[hybrid DFT (HSE06)] HfZrCo2Zn (Imm2) (remark: without LO-TO splitting): ω_max(Γ) = 255 cm^-1
[hybrid DFT (HSE06)] ScZrSi2Bi2 (P4mm) (remark: without LO-TO splitting): ω_max(Γ) = 318 cm^-1
[PET-MAD-S 1.6 (machine-learned potential)] Ag2SrBaP2 (P-3m1), -3.6% isotropic strain within the (0001) plane (remark: without LO-TO splitting): ω_max(Γ) = 269 cm^-1
[SevenNet-l3i5 (machine-learned potential)] W2Ru2CN (I-4m2) (remark: without LO-TO splitting): ω_max(Γ) = 667 cm^-1